Simulation summary

Task: estimate the r2SCAN result for Sn on Ge's site next to interstitial F in zinc-blende SiGe in F-43m (an ordered alloy, charge +1, C1 but nearly Cs symmetry, atom: the defect's F, with 1 Si and 1 Sn as neighbours) (remark: the defect has a further local mode, which wasn't calculated).
Answer: angle at the fluorine atom between its bonds to Si and Sn 147 deg